Calculated properties

PBEsol on r2SCAN+rVV10 geometries run on unsupported 6-cation-layer slab model of the rutile (P42/mnm) GeO2 (110) surface, 2×1 cell, bare, doped with 2 La for Ge and 1 O vacancy per 36 Å² cell, dopants in the middle layers (remark: not checked against measurements) finished: solution energy (taking up hexagonal La2O3 and giving off rutile GeO2) = 0.514 eV per La, magnitude of the change on doping in the vacuum-level step = 1.64 eV
one-shot HSE06 on r2SCAN+rVV10 orbitals and geometries run on a free-standing (001) film of 6 cation layers cut from antipolar orthorhombic (Pbca) Hf0.5Zr0.5O2, indexed on a 10.0 × 5.2 × 5.1 Å cell, Hf and Zr in alternate planes, bare, doped with 2 La for Hf and 1 O vacancy per 53 Å² cell, dopants in the second cation layer (remark: not checked against measurements) finished: solution energy (taking up hexagonal La2O3 and giving off monoclinic HfO2) = -0.427 eV per La
r2SCAN on r2SCAN+rVV10 geometries run on free-standing (-111) slab of monoclinic (P21/c) HfO2 with 6 cation layers, with 2 H2O taken up on each face, doped with 1 La for Hf and 1 interstitial H per 44 Å² cell, dopants in the middle layers (remark: not checked against measurements) finished: solution energy (taking up hexagonal La2O3 and H2O and giving off monoclinic HfO2) = 1.088 eV per La
r2SCAN+rVV10 run on unsupported 6-cation-layer slab model of the rutile (P42/mnm) TiO2 (110) surface, 2×1 cell, bare, doped with 2 La for Ti and 1 O vacancy per 38 Å² cell, dopants in the second cation layer (remark: not checked against measurements) finished: solution energy (taking up hexagonal La2O3 and giving off rutile TiO2) = 0.557 eV per La, change on doping in the vacuum-level step (face near the dopants minus far face) = 0.03 eV
LDA on r2SCAN+rVV10 geometries run on substrate-free ZrO2 film with a thickness of 6 cation layers, cut parallel to the (100) plane of the polar Pca21 crystal, polar axis c, 1×2 cell, bare, doped with 1 La for Zr and 1 F for O per 51 Å² cell, dopants in the middle layers (remark: not checked against measurements) finished: solution energy (taking up hexagonal La2O3 and HF and giving off monoclinic ZrO2 and H2O) = -0.603 eV per La, magnitude of the change on doping in the vacuum-level step = 0.26 eV